DFT results

| crystal | system | method | remark | alloy formation energy referenced to the corresponding Mo3SeS5 and W3SeS5 sheets [meV atom⁻¹] |
|---|---|---|---|---|
| MoW2SeS5 | sheet | PBEsol | doubtful: the cell and its end members may not have kept one structure | -1.979 |